- monoclinic Ti<sub>10</sub>CdIn in C2/m, #12, -3% strain along the [100] axis, no transverse cell relaxation: DFT (LDA) DOS within ~0.4 eV of E<sub>F</sub> 1.357 states/eV per atom, strain energy E<sub>s</sub> 6.773 meV atom⁻¹, applied uniaxial stress (σ > 0 for tension) -4.472 GPa
- orthorhombic Ta<sub>2</sub>W<sub>3</sub>Mo in Amm2, #38: DFT-r2SCAN DOS within ~0.4 eV of E<sub>F</sub> 0.447 states/eV per atom, maximum phonon frequency at Γ (simulation cell) 240.8 cm-1, mixing energy relative to W<sub>5</sub>Mo and Ta<sub>5</sub>Mo in the Cmmm structure -95.49 meV atom⁻¹
- tetragonal Mg<sub>5</sub>CdZn<sub>4</sub>Sn<sub>2</sub> in I4/mmm, #139, under biaxial strain of +1.6% in the (001) plane: r²SCAN+D3(BJ) DOS within ~0.4 eV of E<sub>F</sub> 0.322 states/eV per atom, strain energy E<sub>s</sub> 1.637 meV atom⁻¹, half-trace of the in-plane stress tensor (compression negative) 1.326 GPa
- Nb6Cu5Rh in C2/m: DFT-r2SCAN DOS within ~0.4 eV of E<sub>F</sub> 0.724 states/eV per atom, maximum phonon frequency at Γ (simulation cell) 278.7 cm-1, mixing energy relative to NbRh and NbCu in the P2/m structure -4.658 meV atom⁻¹
- monoclinic Lu<sub>2</sub>Pt<sub>2</sub>Al in C2/m, #12: r²SCAN+SOC DOS within ~0.4 eV of E<sub>F</sub> 0.586 states/eV per atom
- orthorhombic W<sub>2</sub>TiMoSe<sub>8</sub> in Pmm2, #25: HSEsol+SOC DOS within ~0.4 eV of E<sub>F</sub> 0.199 states/eV per atom
- trigonal LiPt<sub>2</sub>Au<sub>9</sub> in P-3m1, #164: TM DOS within ~0.4 eV of E<sub>F</sub> 0.336 states/eV per atom
- tetragonal Ti<sub>3</sub>Fe<sub>2</sub>In in P4/mmm, #123: WC DOS within ~0.4 eV of E<sub>F</sub> 0.718 states/eV per atom
- Fe4CoGa in P4/mmm: DFT-HSE06 DOS within ~0.4 eV of E<sub>F</sub> 0.318 states/eV per atom, spin polarization around the Fermi energy -30.87 %, maximum spin magnetic moment on a single atom 3.265 Bohr magnetons
- monoclinic TaSeS in P2/m, #10, in the PtSeS lattice: rVV10 DOS within ~0.4 eV of E<sub>F</sub> 0.671 states/eV per atom
- tetragonal Ta<sub>8</sub>Si<sub>3</sub>Ge in P422, #89: DFT (LDA) DOS within ~0.4 eV of E<sub>F</sub> 0.601 states/eV per atom
- tetragonal Co<sub>2</sub>NiIn<sub>3</sub> in P4/mmm, #123: BEEF-vdW DOS within ~0.4 eV of E<sub>F</sub> 0.736 states/eV per atom, spin polarization around the Fermi energy -21.23 %, maximum spin magnetic moment on a single atom 0.763 Bohr magnetons
- tetragonal Ti<sub>2</sub>NiPd<sub>5</sub> in I4/mmm, #139: DFT-PBEsol DOS within ~0.4 eV of E<sub>F</sub> 0.848 states/eV per atom, arithmetic mean of the Voigt and Reuss shear moduli 102.1 GPa, E<sub>Hill</sub> 263.3 GPa, maximum phonon frequency at Γ (simulation cell) 265.4 cm-1, mixing energy relative to TiNi<sub>3</sub> and TiPd<sub>3</sub> in the Pm-3m structure 27.27 meV atom⁻¹, polycrystalline Poisson's ratio ν (Hill average) 0.290
- Sr2PdPtAs2 in Pc: rSCAN DOS within ~0.4 eV of E<sub>F</sub> 0.406 states/eV per atom
- trigonal Si<sub>3</sub>C in P3m1, #156, at 9 GPa: SOGGA DOS within ~0.4 eV of E<sub>F</sub> 0.300 states/eV per atom
- monoclinic W<sub>10</sub>AgAu in C2/m, #12, in the Ta<sub>10</sub>AgAu lattice: DFT (LDA) DOS within ~0.4 eV of E<sub>F</sub> 0.716 states/eV per atom